Simulation summary

Crystal  Space group  System  Theory  Remark  Result
UOSe (uranium oxyselenide)  P4/nmm, no. 129  (100) slab, slab thickness = 5.7 Å  PBEsol+SOC  doubtful  density of states within about 0.2 eV of the Fermi level 1.603 states/eV per atom
Sc4GaGeC2  P-6m2  -  r²SCAN  -  density of states within about 0.2 eV of the Fermi level 0.317 states/eV per atom
Sr$_2$Pt$_2$Pd$_2$P$_3$  I$\bar{4}$m2, no. 119  (100) slab, slab thickness = 4.2 Å  r²SCAN  -  density of states within about 0.2 eV of the Fermi level 0.548 states/eV per atom
SnCoGe  F$\bar{4}$3m, no. 216  -  HSE  -  density of states within about 0.2 eV of the Fermi level 0.407 states/eV per atom; mean Fermi velocity 7.541 10⁵ m/s
VSn$_2$  P6$_4$22, no. 181  (0001) slab, slab thickness = 9.7 Å  HSE  -  density of states within about 0.2 eV of the Fermi level 0.365 states/eV per atom; spin polarisation near the Fermi level -50.19 %; largest spin moment on one atom 2.727 μB
ZrTi4Ir  C2/m  (100) surface, 16.1 Å film  GGA-PBEsol  -  density of states within about 0.2 eV of the Fermi level 1.450 states/eV per atom
Y3AuZn2  P-3m1  (11-20) surface, 10.0 Å film  HSE  -  density of states within about 0.2 eV of the Fermi level 0.486 states/eV per atom
Ti$_3$Rh$_4$Au  R$\bar{3}$m, no. 166  -  v2-sregTM  -  density of states within about 0.2 eV of the Fermi level 0.726 states/eV per atom
MgPt$_2$Zn$_2$Ga$_2$  R$\bar{3}$m, no. 166  (11$\bar{2}$0) slab, slab thickness = 6.5 Å  r2SCAN+D3(BJ)-ATM  -  density of states within about 0.2 eV of the Fermi level 0.382 states/eV per atom
La6GeTe3S2  C2/m  (010) surface, 6.4 Å film  r²SCAN  -  density of states within about 0.2 eV of the Fermi level 0.460 states/eV per atom
Sc$_3$Hf$_2$NbN$_6$  C2/m, no. 12  (010) slab, slab thickness = 4.7 Å  GGA-PBEsol  -  density of states within about 0.2 eV of the Fermi level 0.521 states/eV per atom
TaNi$_5$  C2/m, no. 12  (100) slab, slab thickness = 3.8 Å  optB88-vdW  -  density of states within about 0.2 eV of the Fermi level 1.435 states/eV per atom